{"compound": "copper", "space_group": "Fm-3m", "system": "sulfur atoms randomly occupying copper lattice sites, N_defects/N_sites = 5.8/100", "method": "GGA-PBEsol", "minimum interatomic distance r_min for S-S pairs [Å]": 3.02, "shortest S–Cu distance [Å]": 2.27, "minimum interatomic distance r_min for Cu-Cu pairs [Å]": 2.44}